{"formula": "the reaction Rh(EtCp)(chd)* + O* → Rh(cyclo[C(CHCH3)CHCHCHCH])(chd)* + OH* on Rh(100)", "case": "chd: 1,3-cyclohexadiene", "xc": "harmonic transition-state theory on rev-vdW-DF2", "remark": "this method missed its lab check on barriers; a bond is so stretched that an adsorbate may be little more than its pieces; an adsorbate's ring lies on the surface, and has nearly left its metal", "log10 of the reverse rate constant in s⁻¹ at 300 °C, per site at unit coverages": -20.9}